DFT-LDA predicts that a neutral missing Sb atom (V_Sb) in HSbS2 (#2) (relative to the pure elements, supercell of 32 atoms) (remark: doubtful: it includes the strain energy of another functional's geometry) has a ΔEf of 3.1 eV.
DFT (PBEsol) gives a neutral Co-on-Ge antisite (Co_Ge) in SrCo2GeN (#63) (relative to the pure elements, supercell of 30 atoms) a ΔEf of 2.6 eV.
DFT-LDA predicts that a neutral missing K atom (V_K) in K2B2S7 (#2) (relative to the pure elements, supercell of 44 atoms) (remark: doubtful: it includes the strain energy of another functional's geometry) has a ΔEf of 3.8 eV.
PET-OMAD-S (machine-learned potential) predicts that a neutral missing Sb atom (V_Sb) in AgSnSb (#216) (relative to the pure elements, supercell of 24 atoms) has a ΔEf of 0.7 eV.
r2SCAN+rVV10 gives a neutral Co-on-Sn antisite (Co_Sn) in MnCo2Sn (#123) (relative to the pure elements, supercell of 32 atoms) a ΔEf of 0.0 eV.
AM05 gives a neutral missing Ta atom (V_Ta) (next to 14 Ta) in a sheet of Ta5Se2 (selenium-rich, 28 atoms/cell) (remark: doubtful: it includes the strain energy of another functional's geometry) a ΔEf of 4.4 eV.
DFT (r2SCAN) predicts that a neutral Au-on-Bi antisite (next to 6 Au and 1 Ge) in Au4GeBi2 (P21/m) (28-atom cell, from the pure elements) (remark: doubtful: it includes the strain energy of another functional's geometry) has a ΔEf of 0.2 eV.
PET-OMat-S (machine-learned potential) predicts that a neutral H interstitial in NbRhCo4 (F-43m) (24-atom cell, from the pure elements) has a ΔEf of 0.2 eV.
mBEEF gives a neutral As-on-P antisite in Ga3PAs2 (C2221) (24-atom cell, from the pure elements) (remark: doubtful: it includes the strain energy of another functional's geometry) a ΔEf of 0.1 eV.
DFT (PBEsol) predicts that a neutral Pd-on-Fe antisite (Pd_Fe) in Fe2Pd (#227) (palladium-rich, 24 atoms/cell) has a ΔEf of 0.5 eV.
SOGGA11 predicts that neutral interstitial H (H_i) in PtNiCuAl (#47) (relative to the pure elements, supercell of 32 atoms) (remark: doubtful: it includes the strain energy of another functional's geometry) has a ΔEf of 0.6 eV.
DFT-LDA predicts that neutral interstitial B (B_i) in Y8Ge3TeSe4 (#166) (relative to the pure elements, supercell of 32 atoms) (remark: doubtful: it includes the strain energy of another functional's geometry) has a ΔEf of 2.0 eV.
DFT (PBEsol) gives a neutral missing Ca atom (V_Ca) in Sr2CaSnTe4 (#10) (relative to the pure elements, supercell of 32 atoms) a ΔEf of 5.3 eV.
hybrid DFT (HSE06) predicts that a neutral missing La atom (V_La) in La2RuZn3 (#166) (relative to the pure elements, supercell of 24 atoms) (remark: doubtful: it includes the strain energy of another functional's geometry) has a ΔEf of 0.7 eV.
DFT (PBEsol) gives a neutral missing Pd atom (V_Pd) (next to 2 Ge and 9 Pd) in Pd4Ge (#65) (germanium-rich, 30 atoms/cell) a ΔEf of 1.0 eV.
SevenNet-0 (machine-learned potential) gives a neutral Ir-on-Pd antisite (Ir_Pd) (site 1 of 2) in IrPd3 (#139) (iridium-rich, 32 atoms/cell) a ΔEf of 0.2 eV.
hybrid DFT (HSE06) gives a neutral Cu-on-Zn antisite (Cu_Zn) in Cu2ZnGaTe4 (#121) (relative to the pure elements, supercell of 32 atoms) (remark: doubtful: it includes the strain energy of another functional's geometry) a ΔEf of 1.1 eV.
MACE-MPA-0 (machine-learned potential) gives a neutral missing Bi atom (V_Bi) (site 3 of 3) in Ba2CaPd3Bi4 (#115) (relative to the pure elements, supercell of 30 atoms) a ΔEf of 1.5 eV.
PET-OMat-S (machine-learned potential) gives a neutral Al-on-As antisite (Al_As) in ordered AlP0.25As0.5Sb0.25 (#38) (relative to the pure elements, supercell of 32 atoms) a ΔEf of 2.9 eV.
rVV10 predicts that a neutral S-on-Se antisite (S_Se) (site 1 of 6) in ordered In0.375Ga0.625Se0.75S0.25 (#156) (relative to the pure elements, supercell of 48 atoms) has a ΔEf of -0.4 eV.
MS-PBEl gives a neutral Sn-on-Ge antisite in SnGeTe3 (P-31m) (30-atom cell, from the pure elements) (remark: doubtful: it includes the strain energy of another functional's geometry) a ΔEf of 0.1 eV.
DFT (PBEsol) predicts that a neutral missing Mo atom (V_Mo) in ordered W0.875Mo0.125 (#229) (tungsten-rich, 32 atoms/cell) (remark: doubtful) has a ΔEf of 3.5 eV.
PET-OMat-S (machine-learned potential) predicts that a neutral missing Cr atom (V_Cr) in CrNi2 (#139) (nickel-rich, 27 atoms/cell) has a ΔEf of 1.9 eV.
DFT (r2SCAN) predicts that a neutral Rh-on-Ga antisite (Rh_Ga) in B2 RhGa (#221) (rhodium-rich, 32 atoms/cell) has a ΔEf of 0.1 eV.
hybrid DFT (HSE06) predicts that a neutral missing Se atom (V_Se) (site 3 of 3) in HgZn5Se3Te3 (#156) (relative to the pure elements, supercell of 36 atoms) has a ΔEf of 2.2 eV.
PET-MAD-S 1.6 (machine-learned potential) predicts that neutral interstitial S (S_i) in CaSb2S4 (#1) (relative to the pure elements, supercell of 28 atoms) (remark: doubtful) has a ΔEf of 0.7 eV.
hybrid DFT (HSE06) predicts that a neutral missing N atom (V_N) (site 3 of 4) in ordered Sc0.625In0.375N (#47) (relative to the pure elements, supercell of 32 atoms) (remark: doubtful: it includes the strain energy of another functional's geometry) has a ΔEf of 3.1 eV.
MACE-MPA-0 (machine-learned potential) gives a neutral missing Be atom (V_Be) (14-fold site) in Be12Nb (#139) (niobium-rich, 52 atoms/cell) a ΔEf of 1.2 eV.
r2SCAN+rVV10 predicts that a neutral missing Te atom (V_Te) (site 4 of 6) in BiSb2GaTe6 (#8) (relative to the pure elements, supercell of 30 atoms) (remark: doubtful: it includes the strain energy of another functional's geometry) has a ΔEf of 1.3 eV.
SevenNet-l3i5 (machine-learned potential) gives a neutral Co-on-Sn antisite (Co_Sn) in Fe2CoSnN (#123) (relative to the pure elements, supercell of 30 atoms) a ΔEf of -0.2 eV.
hybrid DFT (HSE06) gives neutral interstitial Sb (Sb_i) in EuCuSb (#194) (relative to the pure elements, supercell of 24 atoms) (remark: doubtful: it includes the strain energy of another functional's geometry) a ΔEf of 4.0 eV.
OFR2 gives a neutral Se-on-Pd antisite (Se_Pd) in Pd2Se3 (#167) (selenium-rich, 30 atoms/cell) (remark: doubtful: it includes the strain energy of another functional's geometry) a ΔEf of 1.1 eV.